DFT results

formula; space group; method; high-frequency relative permittivity; ionic dielectric constant; optical refractive index; linear birefringence; normal-incidence reflectance below the band gap; electronic polarizability [Å³ per formula unit]
Ba₂CrSnO₆; #139; r2SCAN+U and PBEsol+U; 6.55; 22.3; 2.56; 0.208; 0.192; 20.3